First-principles data

| Formula | Space group | Case | Theory | Remark | Result |
|---|---|---|---|---|---|
| CsKNa$_{2}$SeTe | #99 | - | PBEsol | - | elastic constant C$_{44}$ 7.84 GPa; mixing enthalpy with respect to P4mm K$_{2}$Na$_{2}$SeTe and P4mm Cs$_{2}$Na$_{2}$SeTe 6.245 meV atom⁻¹; ν (Hill average) 0.284; v$_{L}$ (polycrystal) 2.977 km s⁻¹; aggregate shear-wave velocity V$_{S}$ 1.635 km s⁻¹; Debye temperature derived from elastic moduli 168.0 K |
| CoCuTi$_{2}$ | #99 | Sc substitutional on Ti (next to 2 Co, 4 Cu and 8 Ti), 1-in-16 replacement | SevenNet-l3i5 (machine-learned potential) | doubtful: it relaxed to a cell whose proportions differ from the given one's by over 8% | substitutional energy 0.02 eV |
| NiO$_{4}$W | #13 | Fe substitutional on W, 1-in-4 replacement | r2SCAN+rVV10 | not the ground state | total magnetic moment per cell 10 μ_B; maximum local spin moment 2.563 μ_B |
| Cu$_{2}$O$_{8}$Ti$_{3}$ | #12 | Zr substitutional on Ti (site 1 of 2), 1-in-6 replacement | WC | not the ground state; doubtful: it includes the strain energy of another functional's geometry | substitutional energy -0.13 eV |
| MgNa$_{4}$Se$_{6}$Si$_{2}$ | #5 | neutral Se antisite on the Na site (site 1 of 4), supercell of 26 atoms | PBEsol+SOC | - | total magnetic moment per cell 0.977 μ_B; maximum local spin moment 0.328 μ_B; largest absolute orbital contribution to an atom's magnetic moment 0.009 μ_B |
| GaInP$_{2}$ | #166 | Hg substitutional on In, 1-in-8 replacement | PBEsol | - | substitutional energy 0.51 eV |
| Cu$_{3}$S$_{4}$Ti | #121 | neutral S antisite on the Ti site, 32-atom supercell, referenced to the pure elements | r2SCAN | - | E$_{form}$ 5.38 eV |
| Ga$_{5}$N$_{2}$P$_{3}$ | #44 | - | MACE-MPA-0 (machine-learned potential) | - | arithmetic mean of the Voigt and Reuss shear moduli 42.45 GPa; polycrystalline Young's modulus (Hill) 108.1 GPa; ν (Hill average) 0.274; empirical Vickers hardness estimate 6.410 GPa; v$_{L}$ (polycrystal) 5.419 km s⁻¹; aggregate shear-wave velocity V$_{S}$ 3.026 km s⁻¹ |
| Cd2Zn3S2Se3 | Cm | neutral Zn vacancy (next to 3 S and 1 Se), 30-atom cell, from the pure elements | HSE06 | doubtful: it includes the strain energy of another functional's geometry | E$_{form}$ 4.81 eV |
| AuCu3Sn2Bi2 | P3m1 | neutral Bi interstitial, 32-atom cell | PBEsol | - | maximum change in position of a host atom 2.728 angstrom |
| CoLa$_{2}$O$_{6}$Pt | #14 | - | HISS | - | average electron effective mass 1.47 m₀ |
| CaSi$_{6}$Sr$_{9}$ | #12 | neutral missing Sr atom (site 2 of 3), 32-atom supercell, referenced to the pure elements | HSE06 | doubtful: it includes the strain energy of another functional's geometry | E$_{form}$ 2.29 eV |
| B$_{2}$CRh$_{2}$Y | #69 | - | HSE06 | - | electronic DOS in a window of about ±0.4 eV centered on the Fermi energy 0.230 states/eV per atom |
| CV$_{2}$ | #164 | Au substitutional on vanadium, 1-in-18 replacement | HSE06 | doubtful: it includes the strain energy of another functional's geometry | substitutional energy 3.33 eV |
| CoC$_{4}$N$_{2}$H$_{4}$Cl$_{2}$ | #65 | sheet, 3 ML | r2SCAN+rVV10 | - | maximum local spin moment 2.611 μ_B |
| AgCd$_{2}$GaTe$_{4}$ | #121 | Zn substitutional on Ga, 1-in-4 replacement | r2SCAN | - | calculated largest spacing between adjacent energy levels near the Fermi level 0.996 eV; calculated E$_{gap}$ (HOMO-LUMO) 0.000 eV |
| IrAl3 | P42/mnm | (100) surface, 16.3 Å film | PBEsol | - | E$_{vac}$ − E$_{F}$ 4.54 eV |
| CsNa$_{2}$SbSe$_{4}$ | #121 | neutral Sb antisite on the Na site, 32-atom supercell, referenced to the pure elements | r2SCAN+D3(BJ) | - | E$_{form}$ 3.43 eV |
| K2TlVSe4 | I-42m | (001) surface, 15.3 Å film | BEEF-vdW | - | electron affinity 4.61 eV |
| In$_{2}$Mg$_{3}$Pt$_{3}$ | #193 | neutral Ne at an interstitial site, 32-atom supercell, referenced to the pure elements | r2SCAN-L | doubtful: it includes the strain energy of another functional's geometry | E$_{form}$ 1.45 eV |
| AgNi5Te8 | I-4m2 | - | r2SCAN+rVV10 | - | electronic DOS in a window of about ±0.4 eV centered on the Fermi energy 0.620 states/eV per atom |
| (001)-oriented O$_{4}$SrTe surface | #15 | 4.1 Å slab | PBEsol | - | electron affinity 4.11 eV |
| CCuKSi | #99 | - | PBEsol | - | mean atomic volume 27.4 Å^3/atom |
| Zr3Mn2Au | P4/mmm | neutral Zr vacancy (14-fold site), 24-atom cell | HSE06 | - | electronic DOS in a window of about ±0.4 eV centered on the Fermi energy 0.696 states/eV per atom; degree of spin polarisation around E$_{F}$ -27.28 %; total magnetic moment per cell 21.69 μ_B; maximum local spin moment 3.875 μ_B |